First-principles data

B3As2P (space group Cmc21) | DFT-r2SCAN | magnetization M: 0.0 μ_B/atom
TiSi15C16 (space group I-43m, cubic) | DFT-r2SCAN | computed bandgap: 1.9 eV
KTlBr4 (space group I4mm, tetragonal) | r2SCAN+rVV10 | ρ: 4.46 g cm⁻³ | ΔE vs. competing phases: 93 meV atom⁻¹ | cohesive energy: 2.51 eV per atom
Y7Ni4Sb3Te6 (space group P31m, trigonal) | DFT-HSE06 | computed bandgap: 0.5 eV
Ta2Mn2Co3NiSb4 (space group C2, monoclinic) | DFT-r2SCAN | V/N: 17 Å³/atom
ordered In0.5Ga2.5O4F (space group C2/m, monoclinic) | rev-vdW-DF2 | ρ: 5.72 g cm⁻³ | ΔE vs. competing phases: 45 meV atom⁻¹
Hf5Re24 (space group I-43m, cubic) | DFT-r2SCAN | ρ: 19.42 g cm⁻³ | ΔE vs. competing phases: -60 meV atom⁻¹ | cohesive energy: 7.63 eV per atom | electronic DOS g(E_F): 0.78 per eV per atom
Fe6Ga2Al (space group C2/m, monoclinic) | DFT-r2SCAN | E_form: -0.1 eV per atom